DFT results

At the r2SCAN level, tetragonal Au1 Bi2 O5 (#130) shows a colour CIELAB (L*) of 53, a colour CIELAB (a*) of 1, a colour CIELAB (b*) of 0.00 and a colour CIELAB (C*) of 1. According to r2SCAN, tetragonal Al3 Si1 Tb6 (#140) has a volume of 25.8 Å³/atom. According to r2SCAN+rVV10, monoclinic As2 Ba6 N1 Pd1 (#14) has a mean Bader charge (Ba) of 1.19 e, a mean Bader charge (Pd) of -1.52 e, a mean Bader charge (As) of -1.88 e and a mean Bader charge (N) of -1.84 e. According to r2SCAN+rVV10, monoclinic Ag2 Cl8 Pb1 Sb1 (#10) has a formation energy of -0.94 eV/atom. According to r2SCAN, tetragonal Co2 Ge1 Pt2 Si1 (#99) has an elastic constant (C11) of 278 GPa, an elastic constant (C12) of 160 GPa, an elastic constant (C13) of 170 GPa, an elastic constant (C33) of 314 GPa, an elastic constant (C44) of 36.7 GPa and an elastic constant (C66) of 70.2 GPa. According to r2SCAN+rVV10, monoclinic K1 Rb2 S4 U1 (#10) has a mean Bader charge (Rb) of 0.81 e, a mean Bader charge (K) of 0.79 e, a mean Bader charge (U) of 2.19 e and a mean Bader charge (S) of -1.15 e. At the r2SCAN+rVV10 level, rhombohedral Co1 La1 (#166) shows a mean Bader charge (La) of 0.82 e and a mean Bader charge (Co) of -0.82 e. At the r2SCAN level, orthorhombic Cs4 Pb1 Sn1 Zn2 (#38) shows a mean Bader basin volume (Cs) of 44.9 Å³, a mean Bader basin volume (Zn) of 33.2 Å³, a mean Bader basin volume (Pb) of 56.5 Å³ and a mean Bader basin volume (Sn) of 55.2 Å³. At the r2SCAN level, orthorhombic Ca1 Ge4 La1 Ni2 (#38) shows a volume of 18.8 Å³/atom. According to r2SCAN, Li2CeCu2S4 (C2/m) has a quadrupole coupling size (Cu) of 2.86 MHz and a highest NQR line (Cu) of 1.45 MHz. According to r2SCAN, V2RuRh (Amm2) has a log moment slope with log volume of 7.09 and a hydrostatic bulk modulus of 244 GPa. According to r2SCAN+rVV10, trigonal Hg1 I6 Rb1 Y1 (#149) has a nearest neighbours (Hg–I) of 3.03 Å, a nearest neighbours (Y–I) of 3.03 Å and a nearest neighbours (Rb–I) of 3.58 Å. According to r2SCAN, cubic Ba2 O6 Pu1 Ti1 (#225) has an electron effective mass of 32.00 m_e. According to r2SCAN+rVV10, rhombohedral Ba1 Ca1 I1 P1 (#160) has an electron mass (in the ab plane) of 0.48 m_e and an electron mass (along c) of 0.51 m_e. According to r2SCAN, HfAgIn (Pmmn) has a reflectance (450 nm) of 47 %, a reflectance (550 nm) of 51 %, a reflectance (633 nm) of 48 % and a reflectance (650 nm) of 48 %. According to r2SCAN, hexagonal Fe6 Ge6 Yb1 (#191) has a field gradient Vzz (Fe) of -3.36 ×10²¹ V/m² and a field gradient's asymmetry (Fe) of 0.79. According to r2SCAN, hexagonal As4 Co6 Ti1 (#187) has a resistivity times mean free path along worst axis of 63.2 ×10⁻¹⁶ Ω m² and a spin polarisation of current of 44 %. At the r2SCAN level, GdYPt2Ga4 (Amm2) shows an electrons per atom (filled shells, Gd 5d) of 2.2, a band centre from the Fermi level (filled shells, Gd 5d) of -2.79 eV, an electrons per atom (filled shells, Gd 4f) of 7.1, a band centre from the Fermi level (filled shells, Gd 4f) of -5.20 eV, an electrons per atom (filled shells, Y 4d) of 2.1 and a band centre from the Fermi level (filled shells, Y 4d) of -2.71 eV. At the r2SCAN level, B2 DyCd shows a reflectance (450 nm) of 47 %, a reflectance (550 nm) of 48 %, a reflectance (633 nm) of 51 % and a reflectance (650 nm) of 51 %. According to r2SCAN+rVV10, monoclinic Ga1 I4 K1 Na2 (#10) has a distance to the next valence band of 0.80 eV. At the r2SCAN level, orthorhombic B1 Ba1 F10 V1 (#62) shows an energy above hull of 0.0 meV/atom, a cohesive energy of 5.03 eV/atom and a density of 3.20 g/cm³. At the r2SCAN level, Y3ScAg4 (P4/mmm) shows a formation energy of -0.30 eV/atom. According to r2SCAN+rVV10, hexagonal Ca1 P2 Sr1 (#189) has a hole mass (in the ab plane) of 0.76 m_e and a hole mass (along c) of 0.43 m_e. At the r2SCAN level, monoclinic Ce4 Ge5 Si2 (#10) shows a nearest neighbours (Si–Si) of 2.36 Å, a nearest neighbours (Ge–Si) of 2.47 Å, a nearest neighbours (Ge–Ge) of 2.60 Å and a nearest neighbours (Ce–Ge) of 3.06 Å. According to r2SCAN, tetragonal Au2 Ga1 Mg3 (#123) has a colour CIELAB (L*) of 95, a colour CIELAB (a*) of -2, a colour CIELAB (b*) of 5 and a colour CIELAB (C*) of 5. According to r2SCAN+rVV10, triclinic Cl14 Hf1 Na1 (#1) has a volume of 28.8 Å³/atom. According to r2SCAN+rVV10, orthorhombic Cs1 Gd1 Hg1 Te3 (#63) has a quadrupole coupling size (Gd) of 215 MHz and a highest NQR line (Gd) of 109 MHz. According to r2SCAN+rVV10 shifted to the HSE06 gap, triclinic C26H34N2O4S4 (#2) has a calculated onset above band gap of 0.23 eV, an onset of direct absorption at 10 per μm of 1.87 eV, a direct absorption at 589 nm of 12 per μm and an efficiency of an ideal solar cell 0.5 μm thick by direct absorption of 21.2 %. According to r2SCAN, YNi2GeP (I4mm) has a colour CIELAB (L*) of 73, a colour CIELAB (a*) of -2, a colour CIELAB (b*) of 6 and a colour CIELAB (C*) of 6. At the r2SCAN level, rhombohedral Au1 In4 Pt2 (#166) shows a shear modulus of 21.3 GPa, a Young's modulus of 59.5 GPa, a Poisson ratio of 0.40, a density of 11.4 g/cm³, a hydrostatic bulk modulus of 97.5 GPa and a universal anisotropy index of 1.8. According to r2SCAN+U+rVV10, C4H6MnO6 (P212121) has an electron density of states mass of 12 m_e, an effective density of conduction states at 300 K of 1e+21 per cm³, a distance to the next conduction band of its spin of 0.00 eV, a hole mass of 20 m_e, a hole density of states mass of 19 m_e and an effective density of valence states at 300 K of 2.1e+21 per cm³. At the r2SCAN+U level, trigonal As2 Cs1 Np1 O8 (#147) shows a calculated least direct gap of 1.80 eV and a calculated band gap with spin-orbit coupling of 1.47 eV.